Computed values

compound	space group	system	theory	remark	electron effective mass [m_e]
BaMg$_2$O$_3$	Cmc2$_1$	-	HSE06 with spin-orbit coupling where it matters, over all directions	-	0.38
CaCdSe$_2$	P-4m2	-	r2SCAN+rVV10, without spin-orbit coupling, over all directions	-	0.23
ZnBeSe2	I-42d	-	r²SCAN	-	0.24
Ba2ZnSi2O7	C2/c	-	r2SCAN+rVV10	-	0.44
HfSnO$_4$	Cmmm	carriers: electrons	HSE06 with spin-orbit coupling where it matters, over all directions	-	0.37
BaGa$_4$O$_7$	C2/c	-	r²SCAN	-	0.38
CsTbS$_2$	P6$_3$/mmc	-	r²SCAN	-	0.50
lanthanum titanium oxynitride	I2$_1$2$_1$2$_1$	-	HSE06 with spin-orbit coupling where it matters, over all directions	-	0.75
clinosafflorite (cobalt diarsenide)	-	-	r2SCAN+rVV10	-	0.87
spinel zinc indate	-	-	HSE06 with spin-orbit coupling where it matters, over all directions	-	0.24
ordered Mg$_{0.125}$Zn$_{0.875}$O	P3m1	-	r2SCAN, without spin-orbit coupling, over all directions	-	0.24
RbCuHfS3	Cmcm	-	r2SCAN, without spin-orbit coupling, over all directions	-	0.77
HfSnTe4	Cmc21	-	r2SCAN, over all directions	-	0.44
α-manganese molybdate	-	-	r2SCAN+U+rVV10, without spin-orbit coupling, over all directions	-	4.91
pyrite-type platinum pernitride	-	-	r2SCAN, without spin-orbit coupling, over all directions	-	0.60
ordered Ga$_{1.5}$Al$_{0.5}$O$_3$	R-3	-	r2SCAN+rVV10	-	0.30
In2(CN2)3	R-3c	-	r2SCAN, without spin-orbit coupling, over all directions	-	0.82
Sm2Ti2O7	Fd-3m	-	HSE06 with spin-orbit coupling where it matters, over all directions	without spin-orbit coupling	1.12
Ba$_3$In$_2$O$_6$	I4/mmm	-	r²SCAN	-	0.39
α-NaFeO2-type SrHfN$_2$	-	-	r2SCAN, without spin-orbit coupling, over all directions	-	0.29
Ba$_3$Y$_2$O$_6$	I4/mmm	carriers: electrons	HSE06 with spin-orbit coupling where it matters, over all directions	-	1.28
Ba3Lu2O6	I4/mmm	-	HSE06 with spin-orbit coupling where it matters, over all directions	-	1.13
ordered Hg$_{0.2}$Zn$_{0.8}$S	R3m	-	r2SCAN+rVV10, without spin-orbit coupling, over all directions	-	0.20
CuNbO$_3$	C2/m	-	r2SCAN, without spin-orbit coupling, over all directions	-	3.72